{"compound": "PbHg4SeTe4", "space_group": "Imm2, No. 44", "method": "r2SCAN+rVV10", "hole effective mass (harmonic mean over directions) [m0]": 2.358}
{"compound": "Sc2In2P3F3", "space_group": "C2, No. 5", "method": "r²SCAN", "hole effective mass (harmonic mean over directions) [m0]": 1.329}
{"compound": "Nb2MoO8", "space_group": "Cmm2", "method": "PBEsol", "hole effective mass (harmonic mean over directions) [m0]": 2.282, "50th-percentile optical transition energy [eV]": 4.881}
{"compound": "CdZn4Se3Te2", "space_group": "Cm, No. 8", "system": "under biaxial strain of +0.8% in the (001) plane", "method": "PBEsol", "remark": "doubtful", "hole effective mass (harmonic mean over directions) [m0]": 0.188}
{"compound": "CdAl2O4", "space_group": "P21/m, No. 11", "system": "under biaxial strain of +1% in the (001) plane", "method": "r²SCAN", "remark": "doubtful", "hole effective mass (harmonic mean over directions) [m0]": 0.991}
{"compound": "Mg4Zn2S3Te3", "space_group": "P3m1", "system": "on the lattice of Cd4Zn2S3Te3", "method": "PBEsol", "hole effective mass (harmonic mean over directions) [m0]": 0.349, "arithmetic mean of the Voigt and Reuss shear moduli [GPa]": 18.45, "aggregate Young's modulus Y (VRH) [GPa]": 48.13, "C11 [GPa]": 73.29, "C12 [GPa]": 28.68}
{"compound": "Sn3S4Se2", "system": "isolated sheet", "method": "r²SCAN", "hole effective mass (harmonic mean over directions) [m0]": 0.424}
{"compound": "C12H24N2S2", "space_group": "P-1, No. 2", "system": "under an applied pressure of 1.5 GPa", "method": "r2SCAN+rVV10", "hole effective mass (harmonic mean over directions) [m0]": 6.715}
{"compound": "C23H11F5Te2S2", "space_group": "P-1, No. 2", "method": "BEEF-vdW", "remark": "doubtful", "hole effective mass (harmonic mean over directions) [m0]": 4.459}
{"compound": "Ba2TlNbO6", "space_group": "R-3, No. 148", "method": "TASK", "remark": "doubtful", "hole effective mass (harmonic mean over directions) [m0]": 0.699}
{"compound": "Li2AgAsI6", "space_group": "R-3, No. 148", "system": "under an applied pressure of 2 GPa", "method": "r²SCAN", "hole effective mass (harmonic mean over directions) [m0]": 0.533}
{"compound": "C6H6In2F2Se4", "space_group": "P-1, No. 2", "system": "under an applied pressure of 1 GPa", "method": "r2SCAN+D3(BJ)", "remark": "doubtful", "hole effective mass (harmonic mean over directions) [m0]": 2.373}
{"compound": "Ba2Si3O8", "space_group": "P21, No. 4", "system": "under biaxial strain of +0.75% in the (001) plane", "method": "PBEsol+D3(BJ)", "remark": "doubtful", "hole effective mass (harmonic mean over directions) [m0]": 4.342}
{"compound": "SiGeO4", "space_group": "I-4, No. 82", "system": "[100], [001] shear strain component = +1.8%", "method": "LMBJ", "remark": "doubtful", "hole effective mass (harmonic mean over directions) [m0]": 7.112}
{"compound": "C16H24B2P2", "space_group": "P-1", "method": "HISS", "remark": "doubtful", "hole effective mass (harmonic mean over directions) [m0]": 2.402}
{"compound": "Ca3GeO5", "space_group": "P-43m", "method": "PBEsol", "hole effective mass (harmonic mean over directions) [m0]": 2.021, "arithmetic mean of the Voigt and Reuss shear moduli [GPa]": 31.59, "aggregate Young's modulus Y (VRH) [GPa]": 85.99, "C11 [GPa]": 126.7, "C12 [GPa]": 91.15}